First-principles data

When Pu2Ru2CP2 in C2/m is calculated with DFT (r2SCAN), the V_zz at the P nucleus is 3.18 ×10²¹ V/m² and the P-site field-gradient asymmetry parameter is 0.37. We ran r2SCAN shifted to the HSE06 gap on InSb2O4Cl in P4/mmm and found that its refractive index extrapolated to infinite wavelength is 2.29, its ε_∞ is 5.26, its n(589 nm) is 2.40, its static electronic birefringence is 0.106, its birefringence Δn at 589 nm is 0.092 and its lowest photon energy with direct absorption coefficient α_dir ≥ 1 μm⁻¹ is 2.72 eV. When FeGe2O4 in Imma is calculated with r2SCAN+U shifted to the HSE06 gap, the computed blueshift of the absorption onset from the bandgap is 0.68 eV, the lowest photon energy with direct absorption coefficient α_dir ≥ 10 μm⁻¹ is 2.68 eV, the direct optical absorption coefficient α at λ = 589 nm is 0.00 per μm and the limiting efficiency of a 0.5-micrometre-thick solar cell based on the direct absorption spectrum is 10.6 %. When Hf4Ir7Ga6 in Im-3m is calculated with DFT (r2SCAN), the 400–700 nm absorption cross section per volume of a sphere in water in the small-particle limit is 7.0 μm²/μm³ and the 700–1350 nm absorption cross section per volume of a sphere in water in the small-particle limit is 3.5 μm²/μm³.